DFT results

1. Ba2Ni(PO4)2 (P21/c): r²SCAN+U magnetic moment 0.00 μB/atom
2. AlBa12Ga6 (C2/m): DFT (r2SCAN) magnetic moment 0.01 μB/atom
3. Ba2Sr3Au2 (C2/m): DFT (r2SCAN) magnetic moment 0.06 μB/atom
4. MgMnS4V (Imm2): DFT (r2SCAN) magnetic moment 0.86 μB/atom
5. Fe4La2O11Ra2 (Cmmm): r²SCAN+U magnetic moment 0.00 μB/atom
6. Co8Ge (I4/mmm): DFT (r2SCAN) magnetic moment 1.58 μB/atom
7. AgCoLa (C2/m): DFT (r2SCAN) magnetic moment 0.00 μB/atom
8. MnRh3V2 (Cmmm): DFT (r2SCAN) magnetic moment 0.21 μB/atom
9. Cl3CuRb (Pbcn): r²SCAN+rVV10 magnetic moment 0.00 μB/atom
10. Br6Fe2I2Li (P-1): r²SCAN+U+rVV10 magnetic moment 0.00 μB/atom
11. Co5Ga7La (Imm2): DFT (r2SCAN) magnetic moment 0.58 μB/atom
12. Fe2OF3 (Amm2): r²SCAN+U magnetic moment 0.17 μB/atom